Calculated properties

[HISS] In-site P near the Al2O3/InP(001) interface with indium-terminated InP, 3.0 Å into the InP from interface 1, the upper cation-terminated (001) face of InP against Al2O3, site bonded to 4 P (remark: one site in one model; a metastable level in HSE06; includes a wider rearrangement of the stack; not converged with the cell's size; the same calculation in HSE06 missed its lab check): +1/0 trap level above the InP valence band edge = 0.31 eV